First-principles data

- rhombohedral CdMg6S7 (R-3m): MACE-MPA-0 (machine-learned potential) formation energy -1.29 eV/atom
- tetragonal SnGaCu (I4mm): RPBE (remark: doubtful: it includes the strain energy of another functional's geometry) formation energy 0.13 eV/atom
- tetragonal VSr2LuO6 (P4/mmm): TPSS (remark: doubtful: it includes the strain energy of another functional's geometry) formation energy -2.87 eV/atom
- orthorhombic NiPtCoRu (Pmmm): PET-OMat-S (machine-learned potential) formation energy 0.08 eV/atom